First-principles data

compound; system; theory; bond length from Te to oxo [Å]; bond length from Te to hydroxide [Å]
[TeO2(OH)]− in water; trig. pyramidal, 2S + 1 = 1; B3LYP-D4/C-PCM with no outer waters; 1.869; 2.035